At the RPBE level, an O vacancy near the interface of HfO<sub>2</sub>/SiO<sub>2</sub> on Si(110) (1.9 Å into the amorphous SiO2 from interface 1, the upper (110) face of Si against SiO2, total charge 0, reaction: Si-Si + H2 → Si-H + H-Si) (remark: one path at one site in one model; not checked against measurements) shows an energy barrier from the initial state to the transition state of 1.86 eV, an activation energy for the reverse reaction, E<sub>a</sub>,r of 2.28 eV and an energy change of the reaction (products minus reactants) of -0.41 eV.
At the PBEsol ΔSCF on r2SCAN+rVV10 geometries level, an F atom (bonded to C, and to Si of the surface) of intact adsorbed CH3F on Si(100)-p(2×2) (clean, buckled dimers) (0.85 nm⁻² coverage) (remark: not checked against measurements; less sure, as electrons probably drifted into a level that the hole pulls down) shows a F 1s CLS vs. C-bonded F in gas-phase CH<sub>3</sub>F of -0.59 eV.
At the HSE06 hybrid DFT level, Hf on C's site in C (Fd-3m) (net spin 1 μB at charge +1 and 0 μB at charge 0) (remark: from an extrapolated curve; such barriers missed their lab check, and real ones can be far lower) shows a ΔE<sub>b</sub> for hole capture, q = 0 (classical, from potential energy curves along the configuration coordinate) of 0.06 eV.
At the DFT (PBEsol) level, HfO<sub>2</sub> in the tetragonal P42/nmc phase with 3.12% lanthanum and 3.12% tantalum substitution on the cation sublattice (cell and ions relaxed to zero stress, single Hf<sub>30</sub>LaTaO<sub>64</sub> SQS cell) (remark: not checked against measurements; the tetragonal cell is distorted, and is tetragonal only on average) shows a shortest pseudocubic lattice parameter of 5.077 Å, an intermediate axis length of the pseudocubic unit cell of 5.079 Å and a long-axis lattice parameter of the pseudocubic cell of 5.179 Å.
According to ωB97M-V/SMD//B3LYP-D4 with no outer waters, [Ti(NH<sub>2</sub>O)(OH)<sub>3</sub>(H<sub>2</sub>O)]⁰(aq) (roughly octahedral, singlet, ligand bound by 1 O on N and 1 amine N; ligand, in any protonation state: hydroxylamine) has an IAO charge on Ti of 1.45 e, a total IAO charge on coordinated NH<sub>2</sub>O of -0.27 e, an IAO group charge averaged over the hydroxide ligands of -0.42 e, an IAO fragment charge of coordinated H2O of 0.08 e and an IAO charge on the most positive H of 0.420 e.
At the r2SCAN meta-GGA level, an O atom (bonded to 1 In, 1 Ga and 1 Zn; 2.70 Å from the defect) at an O vacancy holding one H (charge +1; as H on metal; the missing O was bonded to 1 In, 2 Ga and 1 Zn; nearest metals Ga at 1.8 Å, Zn at 2.1 Å, In at 2.3 Å, Ga at 2.3 Å and Ga at 3.4 Å) in InGaZnO<sub>4</sub> in the amorphous state (remark: such values missed their lab check; a learned potential made the glass; the sign means little, as η is near 1) shows a ¹⁷O quadrupole coupling constant (C_Q) of 4.12 MHz and an EFG tensor asymmetry of 0.90.
At the HSE06 hybrid DFT level, Y-doped polar orthorhombic Hf<sub>0.5</sub>Zr<sub>0.5</sub>O<sub>2</sub> (Pca2₁) with Y on 6.25% of cation sites and charge-compensating vacancies on 1.56% of O sites (fully relaxed, one Hf<sub>15</sub>Zr<sub>15</sub>Y<sub>2</sub>O<sub>63</sub> special quasirandom structure (SQS), single-domain, x_1 along the long axis and x_3 along P, with P referenced to fluorite) (remark: not checked against measurements) shows an elastic constant C<sub>11</sub> of 350 GPa, an elastic constant C<sub>22</sub> of 396 GPa, an elastic constant C<sub>33</sub> of 394 GPa, an elastic constant C<sub>23</sub> of 129 GPa, an elastic constant C<sub>13</sub> of 105 GPa and an elastic constant C<sub>12</sub> of 137 GPa.
At the r2SCAN ΔSCF level, a Zn atom (neighbours O at 1.94, 1.96, 2.03, 2.18 and 2.48 Å; nearest metal In at 3.03 Å) in amorphous In-Ga-Zn oxide (In:Ga:Zn = 3:1:2) (defect-free, quenched sample 4) (remark: not checked against measurements; a learned potential made the glass) shows a XPS chemical shift ΔE<sub>b</sub> of the Zn 2p level relative to its mean in the defect-free film of -0.14 eV.
According to PBE0-D3(BJ)//ωB97X-D3(BJ), gaseous iPr (name: isopropyl radical) (remark: not checked against measurements; more diffuse functions might bind the anion more; the ion is at best metastable) has an anion VDE of 0.03 eV.
According to ωB97M-V/SMD//B3LYP-D4 with 12 explicit outer waters, the ligand-exchange equilibrium [MoO<sub>2</sub>(OH)<sub>2</sub>(H<sub>2</sub>O)] + C<sub>2</sub>H<sub>4</sub>O<sub>3</sub> ⇌ [MoO<sub>2</sub>(C<sub>2</sub>H<sub>3</sub>O<sub>3</sub>)(OH)(H<sub>2</sub>O)] + H<sub>2</sub>O in water (ligand, in any protonation state: glycolate) (remark: not checked against measurements, and ωB97M-V/SMD's mean absolute error on binding constants is 1.8 log units) has a decadic logarithm of K<sub>eq</sub> at 25 °C of 6.8 and a standard reaction free energy ΔG° at 25 °C of -39.0 kJ/mol.
According to ωB97M-V//r2SCAN+rVV10, the reaction [C4H10N]H* + Hf(NMe2)4 → [C4H10N]Hf(NMe2)3* + HNMe2 (Hf(NMe2)4 = tetrakis(dimethylamido)hafnium) at a full inhibitor layer of butylamine (bound by BuNH2 → C4H11N*; 1.7 per nm²) on amorphous Si<sub>3</sub>N<sub>4</sub>, surface groups: 4.3 NH<sub>2</sub>/nm² + 4.3 NH/nm² (1.16 nm² supercell) (remark: not checked against measurements; its edge-sharing tetrahedra may be unusually reactive; one patch of a glass that a learned potential made; other bonds change too; the slab has a lower form) has an E(adsorbed products) − E(separated reactants) of -1.60 eV and a ΔE<sub>rxn</sub> (separated reactants → separated products) of -1.19 eV.
At the RPBE at r2SCAN's lattice level, a hydrogen–aluminum defect pair (H<sub>i</sub>–Al<sub>Ga</sub>) in beta-Ga<sub>2</sub>O<sub>3</sub> (C2/m) (charge +1, at a 6-fold site of Ga, Cs symmetry, local vibrational mode: the 2nd highest of 2, a bend or wag of H across its bond to O) shows a vibrational frequency in the harmonic approximation of 1026 1/cm.